Computed values

| formula | symmetry | theory | theoretical direct band gap [eV] | ρ_calc [g/cm3] | energy above the convex hull of competing phases [meV per atom] |
|---|---|---|---|---|---|
| Be2AlPN4 | I-42m | r2SCANh | 5.04 | 3.29 | -4 |